orthorhombic Sr$_2$La$_2$CuMnO$_8$ (Pmmm) was studied in r²SCAN+U, where its largest spin moment within a sphere equals 3.16 μB. Within r²SCAN, Y4AsS3 (I4/mmm) is found to have a unscreened plasma energy of free electrons of 5.71 eV, a least unscreened plasma energy over polarisations of 5.37 eV, a lowest plasmon of 2.31 eV, a width of clear window above plasmon of 0.14 eV, a plasmonic quality −ε1/ε2 at 633 nm of 2.5 and a sunlight absorbed by an opaque piece of 34 %. Within r²SCAN, Sr3Zn4Si4 (Immm) is found to have an interband ε2 (0.5 eV) of 12, an interband ε2 (0.75 eV) of 15, an interband ε2 (1 eV) of 13, an interband ε2 (1.25 eV) of 14, an interband ε2 (1.5 eV) of 8.4 and an interband ε2 (2 eV) of 12. Within r²SCAN+U shifted to the HSE06 gap, monoclinic Mg$_4$Mo$_2$O$_9$ (C2/c) is found to have a refractive index at long wavelengths of 2.14, an electronic permittivity of 4.57, a refractive index at 589 nm of 2.28, a birefringence at long wavelengths of 0.079, a birefringence at 589 nm of 0.322 and an onset of direct absorption at 1 per μm of 1.91 eV. tetragonal Y$_3$Pd$_{12}$Ga (P4/mmm) was studied in r²SCAN, where its states at the Fermi level per eV per atom of its element (Y 4d) equals 0.42, its states at the Fermi level per eV per atom of its element (Pd 4d) equals 0.47, its states at the Fermi level per eV per atom of its element (Ga 4s) equals 0.15 and its states at the Fermi level per eV per atom of its element (Ga 4p) equals 0.21. monoclinic Zn$_2$MnPd$_2$O$_8$ (C2/m) was studied in r²SCAN, where its Neel temperature equals 6.8 K, its mean field temperature equals 16 K and its Curie Weiss temperature equals 5.3 K. Within r²SCAN, tetragonal ThRu$_2$Ge$_2$ (I4/mmm) is found to have a mean interband ε2 from 800 to 2500 nm of 14. orthorhombic Nd$_2$Ni$_2$Al (Immm) was studied in r²SCAN, where its interband ε2 (3 eV) equals 12 and its interband ε2 (5 eV) equals 6.8. Within r²SCAN, monoclinic Na$_6$CdSn$_2$ (C2/m) is found to have a volume of 29.1 Å³ per atom. Within r²SCAN shifted to the HSE06 gap, monoclinic K$_2$Sr$_2$UO$_6$ (C2/m) is found to have a refractive index at 589 nm (perpendicular to the ab plane) of 1.72, a refractive index at 589 nm (along a) of 1.79 and a refractive index at 589 nm (along b) of 1.82. triclinic RbKSiTe$_3$ (P-1) was studied in r²SCAN+rVV10, where its nearest neighbours (Si–Te) equals 2.47 Å, its nearest neighbours (K–Te) equals 3.47 Å and its nearest neighbours (Rb–Te) equals 3.59 Å. Within r²SCAN+rVV10, triclinic C$_{10}$H$_{11}$N$_3$O$_2$ (P-1) is found to have a mean Bader charge (C) of 0.23 e, a mean Bader charge (H) of 0.09 e, a mean Bader charge (O) of -0.52 e and a mean Bader charge (N) of -0.77 e.